First-principles data

We ran AM05 on InCr2C (#194) (on the lattice of V2InC) and found that its magnetic moment per atom is 0.39 μ_B/atom.
When Ir3Ag2Co2 (#8) (-0.8% biaxial strain in the (001) plane) is calculated with HISS, the magnetic moment per atom is 0.86 μ_B/atom.